AuSn (P63/mmc), NiAs-type structure, in shear on (10-10) along [-12-10], other stresses relaxed
functional: DFT-r2SCAN
remark: past the first instability in r2SCAN
shortest Au–Sn bond length at peak stress among bonds present in the unstrained crystal: 2.84 angstrom
d_max(Au–Sn) at peak stress over pairs that are neighbors at zero strain: 3.05 angstrom
shortest Au–Au bond length at peak stress among bonds present in the unstrained crystal: 2.79 angstrom
largest separation of initially neighboring gold atoms at the highest stress reached: 2.79 angstrom